Formula, Space group, Theory, Remark, Frequency of the lowest Γ-point optical mode (negative values denote imaginary frequencies) [cm⁻¹]
ZnInSnN3, Cc, PET-OMAD-S (machine-learned potential), -, 90.89
KMn2Cl7, Cmmm, PBEsol, not the ground state, -88.71
Ni3CuAl2 intermetallic, P3m1, MACE-MPA-0 (machine-learned potential), -, 71.71
V2FeGaN, P4/mmm, PET-OMat-S (machine-learned potential), -, 89.21
Cd5HgS2Te4, P3m1, PET-OMat-S (machine-learned potential), -, 17.08
C6H6N2O4Se, Cc, rVV10, -, 29.97
Be2Mg3Se4Te, R3m, PET-OMat-S (machine-learned potential), -, 33.17
MoCsSO6, P312, MACE-MPA-0 (machine-learned potential), -, 52.10
Zr4RhCu, Cmmm, PET-MAD-S 1.6 (machine-learned potential), -, 54.32
CrCo5 intermetallic, Amm2, MEAM (force field), -, 104.6
Hf3WS4Se4, R3m, SevenNet-l3i5 (machine-learned potential), -, 35.68
In2AlP2Sb, P-3m1, optB88-vdW, -, 55.92